Computed values

When a nanosheet of ordered SnPtS₀.₅Se₃.₅ (Cm, no. 8) (thickness of 2 layers) is calculated with r²SCAN, the directional harmonic mean hole mass ⟨1/mh*⟩⁻¹ is 0.435 mₑ.